| compound | symmetry | system | theory | remark | result |
|---|---|---|---|---|---|
| InAgCoSe3 | Cm | - | revTPSS | not the ground state | maximum atom-resolved spin moment 2.357 μB |
| MnCd2S3 | P63mc | - | LDA | not the ground state | maximum atom-resolved spin moment 4.194 μB |
| PtNiO3 | R-3 | - | PBEsol | - | maximum atom-resolved spin moment 1.385 μB |
| NiC2N2SeS | Cm | - | TASK | - | maximum atom-resolved spin moment 1.465 μB |
| Sc2EuO4I | P4/mmm | - | HSE06 | - | maximum atom-resolved spin moment 5.988 μB |
| Mn2BeO3 | Imm2 | fixed BeZn2O3 cell | r2SCAN | - | maximum atom-resolved spin moment 4.101 μB |
| AlCoMn2 | F-43m | +1% uniaxial strain parallel to [001] | PBEsol | doubtful | maximum atom-resolved spin moment 2.414 μB; E_strain 0.660 meV atom⁻¹; stress along the uniaxial loading direction (positive for tension) 1.867 GPa |
| VZrI6 | P-31m | - | v2-sregTM | not the ground state | maximum atom-resolved spin moment 2.427 μB |